ScPtSn (F-43m) (wavelength: 633, thickness: 10) was studied in PBEsol, for the best-conducting or the mean polarisation (remark: above a zero of ε1 at 1.32 eV that is too damped to count), where its energy of the lowest plasmon for the best-conducting or the mean polarisation equals 13.16 eV.

zirconium silicon telluride (P4/nmm) (wavelength: 633, thickness: 10) was studied in PBE, for the best-conducting or the mean polarisation, where its energy of the lowest plasmon for the best-conducting or the mean polarisation equals 16.98 eV.

Hf3CBi (Cmcm) was studied in r²SCAN, for the best-conducting or the mean polarisation, where its energy of the lowest plasmon for the best-conducting or the mean polarisation equals 18.50 eV.

Lu2Ni3B6 (Cmmm) was studied in r²SCAN, for the best-conducting or the mean polarisation, where its energy of the lowest plasmon for the best-conducting or the mean polarisation equals 19.53 eV.

CaCdPb2 (P4/mmm) was studied in r²SCAN, for the best-conducting or the mean polarisation, where its energy of the lowest plasmon for the best-conducting or the mean polarisation equals 11.08 eV.

Within PBEsol, for the best-conducting or the mean polarisation, ZrMoTc2 (Fm-3m) (wavelength: 633, thickness: 10) is found to have an energy of the lowest plasmon for the best-conducting or the mean polarisation of 10.68 eV.

Within r²SCAN, for the best-conducting or the mean polarisation, CaTl2 (P6_3/mmc) (wavelength: 633, thickness: 10) is found to have an energy of the lowest plasmon for the best-conducting or the mean polarisation of 10.23 eV.

TiRuGe (Ima2) was studied in r²SCAN, for the best-conducting or the mean polarisation (remark: above a zero of ε1 at 0.19 eV that is too damped to count), where its energy of the lowest plasmon for the best-conducting or the mean polarisation equals 21.17 eV.